DFT results

Crystal & Space group & Case & Method & Remark & Ballistic electrical conductance per unit transverse length [G₀/nm] & Ballistic conductance per unit area [×10¹⁵ S/m²] & Ballistic G/A as a fraction of the bulk value & (σ/τ)/(σ/τ)_bulk at equal constant τ & Fraction of the adsorbate-free film's ballistic conductance along the same lattice direction \\
\hline
Ir & Fm-3m, cubic & free-standing 0.68 nm thick (110) film, slab of 5 atomic layers, ordered H adlayer (9.5 atoms/nm²) on the top surface, 300 K, transport along [001] & PBEsol on rescaled r2SCAN geometries & not checked against measurements; functionals differ widely on its moments & 9.43 & 1.08 & 0.524 & 0.194 & 0.713 \\